Calculated properties

With HSE06+SOC, we obtain for p-type carriers in sodium calcium pyrophosphate (Na₂CaP₂O₇) (P1̄) (remark: The holes are so heavy that they may hop rather than move in bands, which the calculation assumes) a Seebeck coefficient at 900 K and a carrier concentration of 1e+18 cm⁻³ of 885 uV/K, a Seebeck coefficient at 900 K and a carrier concentration of 1e+19 cm⁻³ of 686 uV/K, a Seebeck coefficient at 900 K and a carrier concentration of 1e+20 cm⁻³ of 488 uV/K and a Seebeck coefficient at 900 K and a carrier concentration of 1e+21 cm⁻³ of 289 uV/K.